According to rVV10, a two-dimensional structure of VSe2 [P63/mmc] (layer count 4) has a cleavage energy of 0.48 J/m2. According to DFT (PBEsol), LaScAl2 [P4/mmm] has a single-crystal elastic constant C33 of 107.9 GPa, a single-crystal elastic constant C44 of 63.97 GPa and an isotropic Poisson ratio (VRH) of 0.254. At the DFT (PBEsol) level, a (010) thin film of Pd6AuZn2 (film thickness ca. 11 Å, Miller indices {001} in the underlying tetragonal lattice, Ni substitution at the outermost Pd positions) shows a magnetization M of 0.13 μB per atom. At the HSE12 level, a two-dimensional structure of InGa5Se2S4 [Cm] (1L nanosheet) shows a calculated min. direct gap of 3.450 eV. At the DFT (r2SCAN) level, TaMn3Ni12 [P4/mmm] shows an electronic DOS in a window of about ±0.4 eV centered on the Fermi energy of 0.561 states/eV per atom, a spin polarization P close to the Fermi level of -19.36 % and a largest local spin magnetic moment μ_spin of 3.674 μ_B. At the r²SCAN+rVV10+SOC level, the (100) face of La3GeN [P4/mbm] (d_slab = 7.0 Å) shows an electronic DOS in a window of about ±0.2 eV centered on the Fermi energy of 1.232 states/eV per atom. According to DFT (PBEsol), a (110) thin film of Sr2Ir (t ≈ 8 Å, outermost Ir atoms replaced with Rh) has an electronic DOS in a window of about ±0.2 eV centered on the Fermi energy of 0.877 states/eV per atom. According to DFT (r2SCAN), a two-dimensional structure of MnCr2O8 has an electron affinity of 7.15 eV. According to DFT (PBEsol), the point defect Pb(Ta) (site 2 of 2) in Ta5Nb3C8 [P4/mmm] (substitution level 1/10) has an electronic DOS in a window of about ±0.4 eV centered on the Fermi energy of 0.338 states/eV per atom. At the optB88-vdW level, the point defect Ge(Si) in Sc3MnAl3Si2 [P31m] (substitution level 1/6) (remark: not the ground state; doubtful: it includes the strain energy of another functional's geometry) shows an energy of substitution of -0.11 eV. According to mBEEF, V3Mo5 [P4/mmm] has an electronic DOS in a window of about ±0.4 eV centered on the Fermi energy of 0.612 states/eV per atom. According to DFT (PBEsol), CuPbF6 [R-3] has an electronic DOS in a window of about ±0.2 eV centered on the Fermi energy of 0.321 states/eV per atom, a spin polarization P close to the Fermi level of -99.54 % and a largest local spin magnetic moment μ_spin of 0.779 μ_B. At the hybrid DFT (HSE06) level, the (10-10) face of Ba3Se2Po [P-3m1] (d_slab = 16.4 Å) shows an average nearest-neighbor distance of 3.199 Å, a z_max − z_min of the slab's atomic positions of 14.69 Å and a minimum nearest-neighbour distance of 3.031 Å. According to DFT-LDA, the point defect P(Se) (site 5 of 5) in Hf3ZrSe5Te3 [Cm] (doped with 20% phosphorus) has a calculated energy gap between occupied and unoccupied states of 0.000 eV. According to DFT (r2SCAN), the point defect Ga(Pd) in B2 PdAl (doped with 6.25% gallium) has an electronic DOS in a window of about ±0.4 eV centered on the Fermi energy of 0.286 states/eV per atom. At the DFT (PBEsol) level, Y2Pt3CuGa4 [P-4m2] (remark: doubtful: it relaxed to a cell whose proportions differ from the given one's by over 8%) shows an electronic DOS in a window of about ±0.4 eV centered on the Fermi energy of 0.527 states/eV per atom. At the DFT (r2SCAN) level, the neutral point defect H(i) in AlSi2O6 [C222] (36-atom host supercell) shows an electronic DOS in a window of about ±0.4 eV centered on the Fermi energy of 0.508 states/eV per atom. At the DFT (PBEsol) level, the (001) face of Hf6CuZn5 [Immm] (d_slab = 13.8 Å) shows a surface energy of 1.95 J/m2. At the HISS level, a (10-10) film of Na3Ba3As2Bi (about 7 Å thick (on the ordered crystal's own axes)) shows a calculated min. direct gap of 0.656 eV. According to hybrid DFT (HSE06), the point defect Au(Be) in zincblende BeS [F-43m] (substitution level 1/16) has a calculated widest gap in the density of states around EF of 3.539 eV and a calculated energy gap between occupied and unoccupied states of 0.000 eV. Measurements on undoped BeS (F-43m) find a band gap of 5.5 eV. According to rev-vdW-DF2, Pb6TeSe3Br4 [P1] (remark: doubtful: it includes the strain energy of another functional's geometry) has an excess enthalpy over a mechanical mixture of C2/m Pb3Te2Br2 and C2/m Pb3Se2Br2 of 4.210 meV/atom. At the DFT (r2SCAN) level, the (10-10) face of CsH [P63/mmc] (d_slab = 7.4 Å) shows a surface energy of 0.18 J/m2. According to optB88-vdW, the point defect W(V) in L12 VCo3 (substitution level 1/8) has an electronic DOS in a window of about ±0.4 eV centered on the Fermi energy of 0.967 states/eV per atom. According to hybrid DFT (HSE06), the (11-20) face of TiSiC2 [P3m1] (d_slab = 9.7 Å) has an electron affinity of 2.86 eV. At the hybrid DFT (HSE06) level, Ca2MgS3 [Immm] shows a cell length a of 3.896 Å, a cell length b of 5.595 Å, a c lattice constant of 11.72 Å, a density ρ of 2.608 g cm⁻³, an average nearest-neighbor distance of 2.710 Å and a mean nearest-neighbour (NN) distance of sulfur for a coordination number of 6 of 2.773 Å. At the MS0 level, the point defect Hg(Zn) (next to 7 Cu, 1 Pt and 6 Zn) in PtCu2Zn3 [P-3m1] (substitution level 1/18) (remark: doubtful: it includes the strain energy of another functional's geometry) shows an energy of substitution of 0.69 eV. According to hybrid DFT (HSE06), the point defect Ge(In) (site 1 of 3) in YSc2In3N6 [Pmm2] (substitution level 1/6) (remark: doubtful: it includes the strain energy of another functional's geometry) has an energy of substitution of 1.59 eV. According to DFT (r2SCAN), Ag2Co6CuIrAl6 [I4mm] has a ΔEf of -0.08 eV/atom. According to hybrid DFT (HSE06), the (110) face of CaScSe2 [P4/mmm] (d_slab = 5.6 Å) (remark: doubtful: it includes the strain energy of another functional's geometry) has a surface energy of 0.38 J/m2. At the DFT (r2SCAN) level, the (11-20) face of CsEuS2 [R-3m] (d_slab = 4.1 Å) shows a largest local spin magnetic moment μ_spin of 6.149 μ_B. At the DFT-LDA level, the (11-20) face of Pb4CdSTe4 [R-3m] (d_slab = 8.8 Å) (remark: doubtful: it includes the strain energy of another functional's geometry) shows a surface energy of 0.45 J/m2. At the DFT (r2SCAN) level, the point defect Hf(Zr) (site 1 of 2) in Zr3Ir2NiZn2Ga [Cm] (substitution level 1/9) shows an energy of substitution of 0.04 eV.